| crystal | symmetry | system | method | remark | result |
|---|---|---|---|---|---|
| SnGeSe2 | Cm | neutral Sn monovacancy (site 2 of 4), supercell of 48 atoms | HSE06 | - | theoretical occupied-unoccupied gap 0.000 eV |
| Ca2IrNi4Sb3 | C222 | Ge substitutional on Sb (4-fold site), 1 of 9 replaced | LDA | doubtful: it includes the strain energy of another functional's geometry | ΔE_sub -0.2 eV |